Compound & Symmetry & System & Method & Remark & Result & lab value \\
\hline
Ta3 V2 W1 & Cmmm & - & PET-MAD-S 1.6 (machine-learned potential) & - & volume 16 Å³ per atom & - \\
Mg1 O5 Ti2 & Pmmn & - & GW (G0W0@HSE06) & - & computed smallest valence-to-conduction band gap at the same k-point 6.004 eV & Mg1 O5 Ti2 (Cmcm): band gap = 3.6 eV (298 K) \\
MgGeN2 & R-3m & - & LDA & - & Hill-averaged shear modulus G_H 165.0 GPa; VRH Young's modulus 394.2 GPa; highest phonon frequency at q = 0 for the cell used in the calculation 687.4 cm^-1; Poisson's ratio (Voigt–Reuss–Hill average) 0.195; longitudinal wave velocity of the polycrystalline aggregate 8.844 km/s; v_t (polycrystal) 5.445 km/s & - \\
Al1 In1 N2 & P3m1 & - & GGA-PBEsol & doubtful: two programs disagree under PBEsol & κ_L along the c axis at 300 K 74.50 W/(m K) & - \\
Au1 In2 Pd5 & I4/mmm & - & r²SCAN & - & volume 16 Å³ per atom & - \\
Cs3Ag2Cl2Br3 & I4/mmm & - & r2SCAN+SOC & - & volume 37 Å³ per atom & - \\
Ge1 Sn3 Ti4 Y4 & I4mm & - & r²SCAN & doubtful & volume 23 Å³ per atom & - \\
Zr2SSe2Te & Cm & -1.5% uniaxial strain along [010], other dimensions held & GAM & - & DOS within ~0.2 eV of E_F 0.121 states/eV per atom & - \\
Al1 Ca1 La2 O1 & P4/mmm & - & HSE12s & without LO-TO splitting & highest Γ-point phonon frequency 330 cm^-1 & - \\
AgZn3 & I4/mmm & on the lattice of PdZn3 & optB86b-vdW & - & DOS within ~0.2 eV of E_F 0.280 states/eV per atom & - \\
In2 Ir1 & Fm-3m & - & N12-SX & - & volume 21 Å³ per atom & - \\
Ga1 N2 S1 Zr4 & P-6m2 & - & GGA-PBEsol & - & intrinsic resistivity at 300 K 31 μΩ-cm & - \\
C2 N3 Nb5 & P-6m2 & - & HISS & - & computed E_g 0.0 eV & - \\
K3H2F & Immm & at 4.5 GPa & r2SCAN+D3(BJ) & - & total (electronic + ionic) dielectric constant 5 & - \\
Cu1 Ni2 Si1 & P4/mmm & - & PBEsol+DMFT & - & highest long-lived on-site d-electron moment in the paramagnetic (PM) phase 0.061 μ_B; maximum equal-time d-shell moment 0.978 μ_B; quasiparticle mass enhancement 1.223 & - \\
Al3 Mo2 & C2/m & - & r²SCAN & - & electron-phonon coupling constant λ 0.751; mean free path l_e of conduction electrons at 300 K 2.822 nm & - \\